crystal, symmetry, system, method, lattice parameter a [Å], c-axis lattice parameter [Å], theoretical density [g/cm3], average distance from each atom to its closest neighbor [Å], shortest distance between zinc and a neighbouring atom [Å], measured
zinc monosulfide (ZnS), P6_3mc, "initial space group P63mc, form 1", DFT-PBE, 3.850, 44.03, 4.008, 2.358, 2.357, "ZnS (wurtzite, P63mc): density = 4.11 g/cm³ (300 K)"